Computed values

CCSD(T)//ωB97X-D3(BJ) run on reaction SbCl5(g) + e⁻ → SbCl4(g) + Cl⁻(g) (remark: not checked against measurements) finished: 0 K thermochemical threshold energy = -0.99 eV
B2GP-PLYP-D3(BJ)//ωB97X-D3(BJ) run on gas-phase ion-pair formation e⁻ + ZrCpMe3 → ZrCpMe2⁺ + CH3⁻ + e⁻ (remark: not checked against measurements) finished: 0 K thermochemical threshold energy = 9.00 eV
B2GP-PLYP-D3(BJ)//ωB97X-D3(BJ) run on the gas-phase dissociative electron attachment e⁻ + CuCp(PF3) → Cu(PF3) + Cp⁻ (remark: not checked against measurements) finished: 0 K thermochemical threshold energy = 2.28 eV
B2GP-PLYP-D3(BJ)//ωB97X-D3(BJ) run on the gas-phase ion-pair formation e⁻ + NbCl5(OH2) → NbCl4(OH2)⁺ + Cl⁻ + e⁻ (remark: not checked against measurements) finished: 0 K thermochemical threshold energy = 6.80 eV